Computed values

crystal & symmetry & system & theory & remark & result \\
\hline
alpha-quartz SiO2 & P3221 & Mg on Si's site next to P on Si's site, charge 0, spin 1/2, about C1 symmetry, nucleus: O with 1 Si at 1.58 Å and 1 Mg at 1.86 Å, 2.81 Å from the atom with the most spin & HSE06 & HSE06, which gave the structure, may spread the hole too far & isotropic ¹⁷O hyperfine coupling a -18.6 MHz; axial ¹⁷O hyperfine coupling b (A∥ = a + 2b) -22.4 MHz; quadrupole coupling eQVzz/h of ¹⁷O 2.64 MHz; field-gradient asymmetry η 0.84; net spin on the atom (in its Voronoi cell) 0.137 electrons; net s spin on the atom (in its PAW sphere) 0.003 electrons \\
CH2CHC adsorbed on Ni/Si-terminated NiSi(010) (axes b < a < c) & - & - & optB88-vdW//rev-vdW-DF2 & the same calculation in rev-vdW-DF2 missed its lab check & formation energy (against CH4(g) and H2(g)) 2.43 eV \\
amorphous InGaZnO4 (cooled at 3 K/ps) & - & Zn atom (neighbours O at 1.91, 2.06 and 2.18 Å; H at 1.66 Å; nearest metal Zn at 2.74 Å; 1.61 Å from the defect) at an O vacancy holding one H (charge +1; as H on metal; the missing O was bonded to 2 Ga and 2 Zn; nearest metals Zn at 1.6 Å, Zn at 2.2 Å, Ga at 2.3 Å, Ga at 2.6 Å and Ga at 3.5 Å) & HSE06 ΔSCF on r2SCAN geometries & not checked against measurements; a learned potential made the glass; without the cell's charged background, about 0.2 eV higher per unit of positive charge & core-level Zn 2p binding-energy shift (relative to its element's mean in the defect-free film) 0.62 eV \\
a single Rh adatom at an A step (with a square microfacet), with Sb in every second site of its edge, of Rh(111) & - & - & RPBE & the adatom is metastable, as it's lower once it enters or rearranges the surface; the added element's arrangement is assumed & energy at the step's foot relative to the terrace -0.921 eV \\
[CdCl$_3$(OH)(H$_2$O)]²⁻ dissolved in water & - & trigonal bipyramid, spin singlet & ωB97M-V/SMD//B3LYP-D4 with 12 explicit outer waters & - & total intrinsic atomic orbital charge on the outer waters -0.56 e \\
BCl$_3$ on clean β-Mo$_2$N(001) & - & non-dissociative adsorption, θ = 0.69 nm⁻² & r2SCAN+rVV10 & the surface is metastable, as it has a lower form; at best metastable, as a reacted form is lower in r2SCAN+rVV10 & deformation energy of the surface 0.32 eV; deformation energy of the adsorbate 1.76 eV; interaction energy of the deformed adsorbate and surface -4.67 eV; nonlocal dispersion term of the adsorption energy -0.52 eV; zero-point energy change on adsorption 0.00 eV; highest harmonic wavenumber of the adsorbate 673 cm-1 \\
amorphous ternary oxide containing gallium and zinc in a mole ratio of 1 to 1 & - & Zn atom (neighbours O at 1.93, 1.94, 1.95 and 2.05 Å; nearest metal Zn at 2.86 Å; 5.04 Å from the defect) at an O vacancy (charge +1; the missing O was bonded to 2 Ga and 1 Zn; nearest metals Ga at 1.8 Å, Zn at 2.1 Å, Ga at 2.6 Å, Zn at 3.2 Å and Ga at 3.5 Å) & r2SCAN & a learned potential made the glass; this form is never the stable one in HSE06 & net s spin on the atom (in its PAW sphere) 0.003 electrons; net p spin on the atom (in its PAW sphere) 0.004 electrons; net d spin on the atom (in its PAW sphere) 0.004 electrons \\
the reaction Mo((CH3)3CN)2(N(CH3)2)2* → Mo(CH3C(CH2)(CH3)N)((CH3)3CN)(N(CH3)2)2* + H* on Mo(110) precovered with 11.4 Si per nm² & - & 1.75 nm² cell & RPBE//rev-vdW-DF2 & the surface itself rearranges; the reactant is unbound in this method, so this means little & activation barrier from the adsorbed reactant 1.55 eV \\
gas-phase reaction Ge(OiPr)4 → GeH(OiPr)3 + Me2CO & - & - & transition-state theory on ωB97M-V//PBE0-D3(BJ) & not checked against measurements & log10 of the high-pressure rate constant in s⁻¹ (200 °C) -13.9; log10 of the high-pressure rate constant in s⁻¹ (300 °C) -9.1; log10 of the high-pressure rate constant in s⁻¹ (400 °C) -5.7 \\
free pair of neutral carbon and chromium atoms & - & lowest-lying state found, central collision (b = 0), energy in the centre-of-mass frame & scalar-relativistic CCSD(T) & not checked against measurements & distance of closest approach (at 1 eV) 1.240 Å; distance of closest approach (at 3 eV) 1.182 Å; distance of closest approach (at 10 eV) 1.058 Å; distance of closest approach (at 30 eV) 0.898 Å; distance of closest approach (at 100 eV) 0.703 Å; distance of closest approach (at 300 eV) 0.522 Å \\
the gas-phase dissociative electron attachment e⁻ + SeH(tBu) → Se(tBu) + H⁻ & - & - & PBE0-D3(BJ)//ωB97X-D3(BJ) & not checked against measurements & thermochemical threshold energy at 0 K 2.56 eV \\
bare β-Si3N4(0001) & - & Cl atom (bonded to Si of the surface) of reacted SiMe3Cl (split into C3H8Si (on N and Si), H (on N) and Cl (on Si)), coverage 0.67 per nm² & r2SCAN+rVV10 & the surface is metastable, as it has a lower form; other products may be lower & bond length Cl-Si (to the surface) 2.03 Å; height above the adsorbate-free surface's top heavy atom 1.4 Å \\